Calculated properties

## Co3Rh [Pm-3m], at the lattice parameters of Ir3Rh
PBEsol results
min. optical phonon freq. at Γ (imag. as negative): 38.09 cm⁻¹